Computed values

When InAl2P2As(010) in Cm (4.0 Å film) is calculated with HSEsol, the ionization energy is 6.3 eV.

When a (100) thin film of BaPt4Si4 (about 13 Å thick (on the ordered crystal's own axes)) is calculated with PBEsol, the calculated band gap is 0.0 eV.